Calculated properties

The initial uptake of (cyclopentadienyl)tris(dimethylamido)hafnium with no inhibitor on bare Cu(111) versus amorphous Si2N2O with 1.7 NH2, 3.4 OH and 3.4 NH per nm² (precursor at 10 Pa) was studied in transition-state theory on rev-vdW-DF2//r²SCAN+rVV10 (no better than guessing on published processes) (remark: this method missed its lab check on sticking probabilities; first steps on ideal surfaces, not a film's selectivity; one patch of a glass that a learned potential made; the slab has a lower form; this approach missed its lab check on selectivity; uptake on Cu(111) may be too high), where its decadic logarithm of the uptake rate ratio r(Cu(111))/r(Si₂N₂O) at 150 °C equals -1.6, its decadic logarithm of the uptake rate ratio r(Cu(111))/r(Si₂N₂O) at 250 °C equals -2.3 and its decadic logarithm of the uptake rate ratio r(Cu(111))/r(Si₂N₂O) at 350 °C equals -2.2.